antipolar orthorhombic (Pbca) HfO2 with Ce on 12.5% of the cation sites, with the dopants clustered on neighbouring sites, Hf28Ce4O64 periodic cell, no epitaxial constraint, relaxed lattice by DFT (PBEsol) -> minimum pseudocubic lattice parameter 5.051 Å, middle pseudocubic lattice parameter 5.101 Å, largest pseudocubic lattice parameter 5.252 Å
Hf0.5Zr0.5O2:Gd,Ga (P21/c monoclinic), Gd on 6.25% and Ga on 6.25% of cation sites, compensating vacancies on 3.12% of O sites, no applied stress, one SQS realization with cell contents Hf14Zr14Gd2Ga2O62 by r2SCAN+rVV10 (remark: not checked against measurements) -> minimum pseudocubic lattice parameter 5.132 Å, middle pseudocubic lattice parameter 5.178 Å, largest pseudocubic lattice parameter 5.298 Å
tetragonal (P42/nmc) HfO2:Sc with Sc at a cation-site fraction of 6.25% and compensating V_O at an O-site fraction of 1.56%, in-plane cell vectors of the polar phase's (001) plane scaled by -1% biaxial strain, own orientation of lowest energy, one special quasi-random Hf30Sc2O63 cell by DFT (PBEsol) (remark: not checked against measurements) -> minimum pseudocubic lattice parameter 4.967 Å, middle pseudocubic lattice parameter 5.062 Å, largest pseudocubic lattice parameter 5.169 Å
Ga,Ta co-doped antipolar orthorhombic Pbca HfO2 with 12.5% Ga and 12.5% Ta on the cation sites, no applied stress, one SQS realization with cell contents Hf24Ga4Ta4O64 by DFT (PBEsol) (remark: not checked against measurements) -> minimum pseudocubic lattice parameter 4.946 Å, middle pseudocubic lattice parameter 5.010 Å, largest pseudocubic lattice parameter 5.171 Å
Ga,Nb co-doped antipolar orthorhombic Pbca ZrO2 with 12.5% Ga and 12.5% Nb on the cation sites, no applied stress, one SQS realization with cell contents Zr24Ga4Nb4O64 by DFT-LDA (remark: not checked against measurements) -> minimum pseudocubic lattice parameter 4.935 Å, middle pseudocubic lattice parameter 4.990 Å, largest pseudocubic lattice parameter 5.154 Å
(Y, Ge)-codoped Hf0.5Zr0.5O2 in the antipolar Pbca structure (12.5% and 6.25% cation substitution, respectively, with compensating vacancies at 3.12% of O sites), no applied stress, one SQS realization with cell contents Hf13Zr13Y4Ge2O62 by DFT-LDA (remark: not checked against measurements) -> minimum pseudocubic lattice parameter 4.999 Å, middle pseudocubic lattice parameter 5.056 Å, largest pseudocubic lattice parameter 5.191 Å
P21/c ZrO2 with 6.25% of the cations replaced by In, charge-balanced by O vacancies at 1.56% site concentration, in-plane cell vectors of the polar phase's (001) plane scaled by 0% biaxial strain, own orientation of lowest energy, one special quasi-random Zr30In2O63 cell by DFT (r2SCAN) (remark: not checked against measurements) -> minimum pseudocubic lattice parameter 5.080 Å, middle pseudocubic lattice parameter 5.285 Å, largest pseudocubic lattice parameter 5.320 Å
antipolar Pbca Hf0.5Zr0.5O2 with a cation-site Sn fraction of 6.25% and an uncompensated O-site vacancy fraction of 1.56%, no applied stress, one SQS realization with cell contents Hf15Zr15Sn2O63 by DFT (r2SCAN) (remark: not checked against measurements) -> minimum pseudocubic lattice parameter 5.018 Å, middle pseudocubic lattice parameter 5.092 Å, largest pseudocubic lattice parameter 5.255 Å
P21/c Hf0.5Zr0.5O2 with 3.12% of the cations replaced by Mg, charge-balanced by O vacancies at 1.56% site concentration, in-plane cell vectors of the polar phase's (001) plane scaled by +3% biaxial strain, own orientation of lowest energy, one special quasi-random Zr16Hf15MgO63 cell by DFT (r2SCAN) (remark: not checked against measurements) -> minimum pseudocubic lattice parameter 5.110 Å, middle pseudocubic lattice parameter 5.201 Å, largest pseudocubic lattice parameter 5.416 Å
tetragonal (P42/nmc) Hf0.5Zr0.5O2:Fe with Fe at a cation-site fraction of 18.8% and compensating V_O at an O-site fraction of 4.69%, no applied stress, one SQS realization with cell contents Hf13Zr13Fe6O61 by DFT (PBEsol) (remark: not checked against measurements; the tetragonal cell is distorted, and is tetragonal only on average) -> minimum pseudocubic lattice parameter 5.050 Å, middle pseudocubic lattice parameter 5.075 Å, largest pseudocubic lattice parameter 5.130 Å
tetragonal (P42/nmc) ZrO2 with Lu on 6.25% of the cation sites and Ta on 6.25% of the cation sites, stress-free, one quasi-random Zr28Lu2Ta2O64 cell by DFT (r2SCAN) (remark: not checked against measurements) -> minimum pseudocubic lattice parameter 5.095 Å, middle pseudocubic lattice parameter 5.101 Å, largest pseudocubic lattice parameter 5.231 Å
6.25 cat.% Gd + 3.12 cat.% Ce co-doped tetragonal ZrO2 (P42/nmc) with compensating O vacancies on 1.56% of O sites, no applied stress, one SQS realization with cell contents Zr29Gd2CeO63 by r2SCAN+rVV10 (remark: not checked against measurements) -> minimum pseudocubic lattice parameter 5.118 Å, middle pseudocubic lattice parameter 5.128 Å, largest pseudocubic lattice parameter 5.188 Å
Ti-doped tetragonal HfO2 (P42/nmc) with 6.25% of the cation sites substituted, in-plane cell vectors of the polar phase's (111) plane scaled by -3% biaxial strain, own orientation of lowest energy, one special quasi-random Hf30Ti2O64 cell by DFT (PBEsol) (remark: not checked against measurements; the tetragonal cell is distorted, and is tetragonal only on average) -> minimum pseudocubic lattice parameter 5.063 Å, middle pseudocubic lattice parameter 5.077 Å, largest pseudocubic lattice parameter 5.295 Å
antipolar orthorhombic (Pbca) ZrO2 with Ca on 3.12% of the cation sites and compensating vacancies on 1.56% of the O sites, clamped to the polar phase's (111) plane at -3% biaxial strain, in its own lowest orientation, one quasi-random Zr31CaO63 cell by DFT-LDA (remark: not checked against measurements) -> minimum pseudocubic lattice parameter 4.948 Å, middle pseudocubic lattice parameter 5.006 Å, largest pseudocubic lattice parameter 5.154 Å
antipolar orthorhombic (Pbca) HfO2 with In on 12.5% of the cation sites and Nb on 12.5% of the cation sites, stress-free, one quasi-random Hf24In4Nb4O64 cell by DFT (r2SCAN) (remark: not checked against measurements) -> minimum pseudocubic lattice parameter 4.999 Å, middle pseudocubic lattice parameter 5.064 Å, largest pseudocubic lattice parameter 5.224 Å
tetragonal (P42/nmc) Hf0.5Zr0.5O2 with Sc on 6.25% of the cation sites and W on 3.12% of the cation sites, stress-free, one quasi-random Zr15Hf14Sc2WO64 cell by r2SCAN+rVV10 (remark: not checked against measurements) -> minimum pseudocubic lattice parameter 5.063 Å, middle pseudocubic lattice parameter 5.063 Å, largest pseudocubic lattice parameter 5.186 Å
tetragonal (P42/nmc) Hf0.5Zr0.5O2, stress-free, one quasi-random Hf16Zr16O64 cell by DFT (PBEsol) -> minimum pseudocubic lattice parameter 5.057 Å, middle pseudocubic lattice parameter 5.057 Å, largest pseudocubic lattice parameter 5.173 Å
Ti:Hf0.5Zr0.5O2 in the antipolar Pbca phase, 3.12 cation% Ti, no applied stress, one SQS realization with cell contents Zr16Hf15TiO64 by DFT-LDA (remark: not checked against measurements) -> minimum pseudocubic lattice parameter 4.958 Å, middle pseudocubic lattice parameter 5.008 Å, largest pseudocubic lattice parameter 5.186 Å
tetragonal (P42/nmc) ZrO2, clamped to the polar phase's (001) plane at +2% biaxial strain, in its own lowest orientation by r2SCAN+rVV10 (remark: not checked against measurements; the tetragonal cell is distorted, and is tetragonal only on average) -> minimum pseudocubic lattice parameter 5.138 Å, middle pseudocubic lattice parameter 5.162 Å, largest pseudocubic lattice parameter 5.376 Å
P21/c ZrO2 with 6.25% of the cations replaced by Ga, charge-balanced by O vacancies at 1.56% site concentration, in-plane cell vectors of the polar phase's (111) plane scaled by +1% biaxial strain, own orientation of lowest energy, one special quasi-random Zr30Ga2O63 cell by r2SCAN+rVV10 (remark: not checked against measurements) -> minimum pseudocubic lattice parameter 4.951 Å, middle pseudocubic lattice parameter 5.110 Å, largest pseudocubic lattice parameter 5.282 Å
P21/c HfO2 with 6.25% of the cations replaced by Y, charge-balanced by O vacancies at 1.56% site concentration, in-plane cell vectors of the polar phase's (001) plane scaled by -3% biaxial strain, own orientation of lowest energy, one special quasi-random Hf30Y2O63 cell by DFT-LDA (remark: not checked against measurements) -> minimum pseudocubic lattice parameter 4.843 Å, middle pseudocubic lattice parameter 5.038 Å, largest pseudocubic lattice parameter 5.352 Å
monoclinic (P21/c) ZrO2 with Y on 3.12% of the cation sites and V on 3.12% of the cation sites, stress-free, one quasi-random Zr30YVO64 cell by DFT (PBEsol) (remark: not checked against measurements) -> minimum pseudocubic lattice parameter 5.130 Å, middle pseudocubic lattice parameter 5.198 Å, largest pseudocubic lattice parameter 5.315 Å
tetragonal (P42/nmc) HfO2:Gd with Gd at a cation-site fraction of 6.25% and compensating V_O at an O-site fraction of 1.56%, in-plane cell vectors of the polar phase's (001) plane scaled by -3% biaxial strain, own orientation of lowest energy, one special quasi-random Hf30Gd2O63 cell by DFT (PBEsol) (remark: not checked against measurements) -> minimum pseudocubic lattice parameter 4.885 Å, middle pseudocubic lattice parameter 5.090 Å, largest pseudocubic lattice parameter 5.203 Å
Mn:HfO2 in the antipolar Pbca phase, 6.25 cation% Mn, with compensating V_O on 3.12% of O sites, no applied stress, one SQS realization with cell contents Hf30Mn2O62 by DFT (PBEsol) (remark: not checked against measurements) -> minimum pseudocubic lattice parameter 4.982 Å, middle pseudocubic lattice parameter 5.068 Å, largest pseudocubic lattice parameter 5.213 Å
Sr:HfO2 in the antipolar Pbca phase, 3.12 cation% Sr, with compensating V_O on 1.56% of O sites, in-plane cell vectors of the polar phase's (001) plane scaled by 0% biaxial strain, own orientation of lowest energy, one special quasi-random Hf31SrO63 cell by DFT (r2SCAN) (remark: not checked against measurements) -> minimum pseudocubic lattice parameter 5.035 Å, middle pseudocubic lattice parameter 5.080 Å, largest pseudocubic lattice parameter 5.259 Å
ZrO2:Ti (Pca2₁, Ti on 6.25% of cation sites), in-plane cell vectors of the polar phase's (001) plane scaled by +1% biaxial strain, own orientation of lowest energy, one special quasi-random Zr30Ti2O64 cell by DFT (r2SCAN) (remark: not checked against measurements) -> minimum pseudocubic lattice parameter 5.034 Å, middle pseudocubic lattice parameter 5.103 Å, largest pseudocubic lattice parameter 5.341 Å
t-phase (P42/nmc) Hf0.5Zr0.5O2 with Si dopants on 6.25% of cation sites and non-charge-compensating vacancies on 1.56% of O sites, no applied stress, one SQS realization with cell contents Hf15Zr15Si2O63 by hybrid DFT (HSE06) (remark: not checked against measurements; the tetragonal cell is distorted, and is tetragonal only on average) -> minimum pseudocubic lattice parameter 5.037 Å, middle pseudocubic lattice parameter 5.062 Å, largest pseudocubic lattice parameter 5.199 Å
silicon-doped HfO2, monoclinic P21/c polymorph, 6.25% cation-site doping, in-plane cell vectors of the polar phase's (001) plane scaled by +3% biaxial strain, own orientation of lowest energy, one special quasi-random Hf30Si2O64 cell by r2SCAN+rVV10 (remark: not checked against measurements) -> minimum pseudocubic lattice parameter 5.060 Å, middle pseudocubic lattice parameter 5.137 Å, largest pseudocubic lattice parameter 5.428 Å
monoclinic (P21/c) Hf0.25Zr0.75O2 with Ce on 3.12% of the cation sites, stress-free, one quasi-random Zr24Hf7CeO64 cell by r2SCAN+rVV10 -> minimum pseudocubic lattice parameter 5.133 Å, middle pseudocubic lattice parameter 5.233 Å, largest pseudocubic lattice parameter 5.291 Å
P42/nmc tetragonal ZrO2 containing 3.12% gadolinium and 3.12% niobium on the metal sites, no applied stress, one SQS realization with cell contents Zr30GdNbO64 by DFT-LDA (remark: not checked against measurements) -> minimum pseudocubic lattice parameter 5.037 Å, middle pseudocubic lattice parameter 5.044 Å, largest pseudocubic lattice parameter 5.115 Å
P21/c ZrO2 with 6.25% of the cations replaced by Al, charge-balanced by O vacancies at 1.56% site concentration, in-plane cell vectors of the polar phase's (001) plane scaled by -1% biaxial strain, own orientation of lowest energy, one special quasi-random Zr30Al2O63 cell by r2SCAN+rVV10 (remark: not checked against measurements) -> minimum pseudocubic lattice parameter 4.993 Å, middle pseudocubic lattice parameter 5.204 Å, largest pseudocubic lattice parameter 5.321 Å
P42/nmc tetragonal ZrO2 containing 6.25% lutetium and 6.25% niobium on the metal sites, no applied stress, one SQS realization with cell contents Zr28Lu2Nb2O64 by DFT (r2SCAN) (remark: not checked against measurements) -> minimum pseudocubic lattice parameter 5.094 Å, middle pseudocubic lattice parameter 5.104 Å, largest pseudocubic lattice parameter 5.228 Å